DFT results

Task: estimate the DFT-PBEsol result for the (11-20) facet of rhombohedral LaGaO3 (R-3c) (t_film = 11.1 Å).
Answer: surface energy 1.09 J/m2

Q: What does PET-OMAD-S (machine-learned potential) give for the (110) surface of YScInN3 (I4mm) (4.7 Å film)?
A: The surface energy is 0.94 J/m2.

Task: estimate the PET-MAD-S 1.6 (machine-learned potential) result for the (110) surface of zinc-blende CdTe (F-43m) (13.8 Å film).
Answer: surface energy 0.29 J/m2

Q: What does PET-MAD-S 1.6 (machine-learned potential) give for the (0 1 0) facet of marcasite-type OsP2 (t_film = 11.8 Å)?
A: The surface energy is 2.22 J/m2.

Task: estimate the DFT-r2SCAN result for the (11-20) facet of GaSbP6 (R3m) (t_film = 18.2 Å) (remark: doubtful: it includes the strain energy of another functional's geometry).
Answer: surface energy 0.33 J/m2

Q: What does LAK give for the (1 1 0) facet of rock-salt LiCl (t_film = 3.6 Å) (remark: doubtful: it includes the strain energy of another functional's geometry)?
A: The surface energy is 0.34 J/m2.

Q: What does DFT-PBE give for the (010) surface of Cd2Hg3Se2Te3 (Cm) (9.2 Å film)?
A: The surface energy is 0.14 J/m2.

Task: estimate the PBE+D3(BJ) result for the (110) surface of Si2N2O (Cmc21) (9.3 Å film) (remark: doubtful: it includes the strain energy of another functional's geometry).
Answer: surface energy 2.05 J/m2

Task: estimate the r²SCAN+D3(BJ)-ATM result for the (0 0 1) facet of stishovite (SiO2) (P42/mnm) (t_film = 5.4 Å).
Answer: surface energy 1.21 J/m2
Measurements on SiO2 (amorphous) find a mean surface energy of 0.26 J/m² (296 K, total surface energy, anhydrous, heat of solution).

Q: What does DFT (LDA) give for the (001) surface of AgCu2Sn (Cmcm) (4.4 Å film) (remark: doubtful: it includes the strain energy of another functional's geometry)?
A: The surface energy is 1.10 J/m2.

Task: estimate the PBE+D3(BJ) result for the (1 1 0) facet of zinc-blende InP (t_film = 12.6 Å).
Answer: surface energy 0.81 J/m2
Measurements on it find a surface energy of 0.86 J/m² ((110) face, fracture surface energy).

Task: estimate the PET-MAD-S 1.6 (machine-learned potential) result for the (010) surface of β-Ag2Te (P21/c) (4.5 Å film).
Answer: surface energy 0.28 J/m2

Task: estimate the DFT-PBE result for the (11-20) surface of InGaAlAs3 (P3m1) (4.2 Å film).
Answer: surface energy 0.43 J/m2

Q: What does revPBE give for the (0 0 1) facet of orthorhombic Mo2C (t_film = 7.8 Å) (remark: doubtful: it includes the strain energy of another functional's geometry)?
A: The surface energy is 3.12 J/m2.

Q: What does DFT-PBE give for the (0 0 1) facet of orthorhombic NiGe (Pnma) (t_film = 11.7 Å)?
A: The surface energy is 1.37 J/m2.

Q: What does DFT-PBEsol give for the (1 1 0) facet of L21 NbFe2Al (t_film = 8.4 Å) (remark: doubtful: it includes the strain energy of another functional's geometry)?
A: The surface energy is 2.91 J/m2.

Task: estimate the DFT-PBEsol result for the (11-20) facet of In2CO (P3m1) (t_film = 7.4 Å) (remark: doubtful: it includes the strain energy of another functional's geometry).
Answer: surface energy 1.05 J/m2

Q: What does DFT-PBEsol give for the (10-10) facet of MgCdZnTe3 (P63mc) (t_film = 7.7 Å)?
A: The surface energy is 0.26 J/m2.

Q: What does DFT (LDA) give for the (0 1 0) facet of In3PSb2 (Imm2) (t_film = 6.7 Å) (remark: doubtful: it includes the strain energy of another functional's geometry)?
A: The surface energy is 0.59 J/m2.

Q: What does DFT-r2SCAN give for the (1 0 0) facet of TiSiO4 (Cmmm) (t_film = 15.7 Å)?
A: The surface energy is 0.91 J/m2.

Task: estimate the DFT-PBE result for the (0001) surface of hcp Ru (P63/mmc) (8.5 Å film).
Answer: surface energy 2.66 J/m2

Q: What does DFT-PBEsol give for the (11-20) facet of Li3ZnSn (R3m) (t_film = 4.6 Å)?
A: The surface energy is 0.81 J/m2.

Task: estimate the DFT-PBE result for the (11-20) facet of ScTaC2 (R-3m) (t_film = 4.8 Å) (remark: doubtful: it includes the strain energy of another functional's geometry).
Answer: surface energy 3.38 J/m2

Task: estimate the DFT-PBE result for the (0 1 0) facet of monoclinic ZrO2 (P21/c) (t_film = 5.2 Å).
Answer: surface energy 2.13 J/m2
In the lab, ZrO2 (monoclinic, P21/c) shows a mean surface energy of 3.4 J/m² (surface enthalpy, anhydrous surface, averaged over facets, calorimetry on nanoparticles).

Task: estimate the DFT (LDA) result for the (0 1 0) facet of InScAl2O6 (P21/c) (t_film = 7.7 Å) (remark: doubtful: it includes the strain energy of another functional's geometry).
Answer: surface energy 1.44 J/m2

Q: What does DFT-PBE give for the (11-20) facet of Au3AgIn (P3m1) (t_film = 4.6 Å)?
A: The surface energy is 0.64 J/m2.

Task: estimate the DFT-r2SCAN result for the (11-20) facet of Li2BiNbO6 (R-3) (t_film = 5.3 Å).
Answer: surface energy 0.98 J/m2

Q: What does MACE-MPA-0 (machine-learned potential) give for the (1 1 1) facet of GdPd3 (Pm-3m) (t_film = 9.4 Å)?
A: The surface energy is 1.27 J/m2.

Q: What does PET-OMat-S (machine-learned potential) give for the (11-20) surface of CdZnSSe (R3m) (6.0 Å film)?
A: The surface energy is 0.26 J/m2.

Task: estimate the PBEsol+D3(BJ) result for the (10-10) facet of hexagonal InGaO3 (P63/mmc) (t_film = 5.8 Å) (remark: doubtful: it includes the strain energy of another functional's geometry).
Answer: surface energy 1.44 J/m2

Q: What does PET-OMat-S (machine-learned potential) give for the (11-20) surface of MgZnO2 (P3m1) (9.8 Å film)?
A: The surface energy is 1.12 J/m2.

Q: What does MACE-MPA-0 (machine-learned potential) give for the (10-10) facet of Au3CuSn4 (P-3m1) (t_film = 3.7 Å)?
A: The surface energy is 0.43 J/m2.